{"compound": "CH₃CH* → CH₃C* + H* step on a η2-CuAl(001) slab with Al/Cu termination, Miller indices referred to axes b < c < a", "method": "r2SCAN+rVV10//rev-vdW-DF2", "remark": "not checked against measurements", "surface reaction energy ΔE, each adsorbate in its own cell [eV]": 0.48}
{"compound": "In-Ga-Zn oxide (amorphous, 2:1:2 metal atomic ratio)", "system": "In atom (bonded to 5 O; 2.52 Å from the defect) at an O vacancy with one H 3.2 Å away (charge -1; as H on metal; the missing O was bonded to 1 In, 1 Ga and 2 Zn; the metals nearest to the vacant site are Ga at 1.5 Å, In at 1.9 Å, Zn at 2.2 Å, In at 3.0 Å and In at 3.6 Å)", "method": "LAK on r2SCAN geometries", "remark": "such values missed their lab check, which had only other elements; a learned potential made the glass; metals trap two of the electrons, and in HSE06 such forms are almost never as stable as charge +1; the sign means little, as η is near 1", "¹¹⁵In nuclear quadrupole coupling constant (C_Q) [MHz]": -329}
{"compound": "Pd_5 cluster on a 1T-HfS₂ monolayer", "system": "lowest-energy flat-lying configuration", "method": "r2SCAN+rVV10", "closest Pd···Pd contact within the cluster [Å]": 2.69, "d_min to surface S [Å]": 2.31, "cluster charge by Bader (QTAIM) partitioning [e]": -0.01, "cluster net spin magnetic moment from Hirshfeld analysis [μB]": 0.0, "energy to detach the cluster from the support with its shape held frozen (positive if bound) [eV]": 11.11}
{"compound": "diamond cubic elemental silicon", "space_group": "Fd3̄m", "system": "defect pair of substitutional antimony and substitutional zinc, minimum-energy configuration at every charge state", "method": "r2SCAN", "lowest principal value of the force dipole tensor at defect charge q = 0 (positive when it dilates the crystal) [eV]": 3.4, "intermediate eigenvalue of the elastic dipole tensor in charge state 0 (positive for lattice expansion) [eV]": 9.6, "highest principal component of the elastic dipole tensor, P_max (charge state 0, positive for expansion of the host) [eV]": 10.5}
{"compound": "2H-aluminium nitride", "system": "defect pair of a gallium atom occupying an aluminum lattice site and a lithium atom occupying an aluminum lattice site, charge -1, spin 1/2, about Cs symmetry, nucleus: N with 4 Al at 1.89 to 1.91 Å, 2.88 Å from the atom with the most spin, mean of 2 alike", "method": "r2SCAN on HSE06 geometries", "C_Q(¹⁴N) [MHz]": 0.18, "N↑ − N↓ in the atom's Voronoi cell [electrons]": 0.045}
{"compound": "monoclinic hafnium dioxide", "system": "defect pair of a barium atom occupying a hafnium lattice site and fluorine at an interstitial site, charge 0, spin 1/2, about C1 symmetry, nucleus: Ba with 1 F at 2.40 Å and 7 O at 2.41 to 2.70 Å, part of the defect, 2.43 Å from the atom with the most spin", "method": "r2SCAN on HSE06 geometries", "remark": "a lower, rearranged state exists; the isotropic part lacks core polarization", "isotropic ¹³⁷Ba hyperfine coupling a [MHz]": 91.8, "anisotropic ¹³⁷Ba hyperfine parameter b (A∥ = a + 2b) [MHz]": 59.1}
{"compound": "boron nitride", "system": "N PKA, h-BN structure, bonded to 3 B, 192-atom cell, 0 K, r2SCAN+rVV10 lattice parameters, PKA direction [0 -1 1 0.32] in four-index notation, 63° off-bond, 1.2 Å impact parameter on the B atom 2.6 Å ahead", "method": "r2SCAN molecular dynamics", "remark": "not checked against measurements; from the kinematics of one head-on collision with a free atom", "kinematic threshold energy E_th of incident Xe ions for any lasting lattice damage [eV]": 68.0, "knock-on threshold E_th (incident electron energy, any stable defect) [keV]": 134}
{"compound": "bare La₂O₃(0001) in its hexagonal polymorph", "system": "ordered monolayer of the amine C8H19N (R-NH2 → RNH2*, R = octyl)", "method": "BEEF-vdW on rev-vdW-DF2 geometries", "remark": "not checked against measurements; a small difference, which magnifies errors", "reaction energy per additional molecule as coverage goes from 2.99 to 3.74 nm⁻² (negative if favourable) [eV]": -0.6, "reaction energy per additional molecule as coverage goes from 3.74 to 4.99 nm⁻² (negative if favourable) [eV]": 1.2}
{"compound": "disilicon dinitride oxide", "system": "Si PKA, sinoite, axes c < b < a, struck atom with 3 N and 1 O bonds, 200-atom supercell at 0 K, kick tilted about 3° from [100], 59° from aiming at a bonded neighbour, straight-line impact parameter 1.5 Å relative to the N atom 0.9 Å ahead", "method": "r2SCAN molecular dynamics", "remark": "this method missed its lab check in oxides; a lower window of damage may have been missed; from the kinematics of one head-on collision with a free atom", "kinematic threshold energy E_th of incident Xe ions for any lasting lattice damage [eV]": 84.6, "knock-on threshold E_th (incident electron energy, any stable defect) [keV]": 439}
{"compound": "In-Ga-Zn oxide (amorphous, 1:3:6 metal atomic ratio)", "system": "O atom (bonded to 4 Zn at 1.92 to 2.10 Å), quenched structure 5, no defects", "method": "r2SCAN", "remark": "such values missed their lab check; a learned potential made the glass", "¹⁷O quadrupolar coupling constant C_Q [MHz]": -1.64, "asymmetry parameter η of the electric field gradient tensor": 0.80}
{"compound": "Zn and Zr co-doped wurtzite Al₀.₇₅Sc₀.₂₅N (4.17% and 4.17% of cation sites, respectively)", "system": "unstressed, one Al₃₂Sc₁₂Zr₂Zn₂N₄₈ SQS, uniform polarity inversion across the flat-layer hexagonal state", "method": "HSE06 on r2SCAN+rVV10 geometries", "remark": "not checked against measurements", "energy barrier for polarization reversal [meV per formula unit]": 97.9}
{"compound": "monoclinic Hf₀.₅Zr₀.₅O₂ of space group P21/c doped with Gd (12.5% of cation sites) and Si (6.25% of cation sites), compensated by vacancies on 3.12% of O sites", "system": "zero stress, one Hf₁₃Zr₁₃Gd₄Si₂O₆₂ special quasirandom structure (SQS)", "method": "PBEsol", "mean static relative permittivity at constant strain": 18.6, "lowest principal low-frequency permittivity at constant strain, electronic plus ionic": 16.2, "middle principal static relative permittivity at fixed strain": 19.1, "highest principal component of the static clamped-strain permittivity": 20.4}
{"compound": "α-quartz SiO2", "space_group": "P3221", "system": "Zr on Si's site next to interstitial H, net spin 0 μB at charge +1 and 1 μB at charge 0", "method": "HSE06", "remark": "one charge is never the lowest (negative U); such values missed their lab check", "Franck–Condon shift d_FC in charge state +1, from the geometry of charge state 0 [eV]": 1.40, "HR factor, q = +1, starting at the q = 0 geometry": 47, "effective phonon energy at charge +1, +1/0 configuration coordinate [meV]": 24, "Franck–Condon shift d_FC in charge state 0, from the geometry of charge state +1 [eV]": 1.39, "HR factor, q = 0, starting at the q = +1 geometry": 44, "effective phonon energy at charge 0, +1/0 configuration coordinate [meV]": 26}
{"compound": "clean Si(001)-2×1, strained by +3.0% in its plane", "system": "neutral C atom on Si's site, 2.51 nm² cell", "method": "HSE06-D3(BJ)//r2SCAN+rVV10", "remark": "r2SCAN+rVV10 missed its lab check; a bare dimer is flat rather than buckled in some state; its electronic state is in doubt; on this stretched face a flat dimer may be lower", "segregation energy from the ninth atomic layer to the top atomic layer (negative if favourable) [eV]": -1.12, "layer-9-to-layer-2 segregation energy, negative for favourable segregation [eV]": -0.48, "segregation energy L9 → L3 (between dimer rows), negative if segregation is favoured [eV]": 0.46, "E_seg (9th → 3rd atomic layer, beneath a dimer row), negative when favorable [eV]": -0.73, "segregation energy, ninth to fourth atomic layer between the dimer rows, negative values favorable [eV]": 0.34, "E(layer 4, under a dimer row) − E(layer 9), negative if favorable [eV]": -0.93}
{"compound": "CH₂CHCHC* → CHCHCHC* + H* step on the (101) face of Al/Cu-terminated θ-CuAl₂", "method": "harmonic transition-state theory on r2SCAN+rVV10//rev-vdW-DF2", "remark": "the same calculation in rev-vdW-DF2 missed its lab check on barriers; the surface itself rearranges", "log₁₀ of the forward rate constant k_f (s⁻¹) at 200 °C": 3.2, "log₁₀ of the forward rate constant k_f (s⁻¹) at 300 °C": 5.0, "log₁₀ of the forward rate constant k_f (s⁻¹) at 400 °C": 6.3}
{"compound": "S-decorated V_O near the interface of HfO₂/SiO₂/Si(001)", "system": "in amorphous SiO₂, 0.1 Å from interface 1, where the upper (001) face of Si meets SiO₂", "method": "HSE06", "remark": "one site in one model; the defect moves or rebonds away from this site", "spin-only total magnetic moment of the supercell, charge state +2 [μB]": 0.00, "S–Si bond length, the shortest bond of the S atom, in charge state +2 [Å]": 2.041, "q_IAO(S), charge state +2 [e]": -0.35}